vapor-phase elimination of atomic H from W(O)H$_2$ to give W(O)H
functional: CCSD(T)//ωB97X-D3(BJ)
remark: not checked against measurements; some of this molecule's thresholds have a large triples correction
bond dissociation energy D_0: 3.31 eV

vapor-phase elimination of atomic S from NbS$_2$ to give NbS
functional: PBE0-D3(BJ)//ωB97X-D3(BJ)
remark: not checked against measurements
bond dissociation energy D_0: 4.87 eV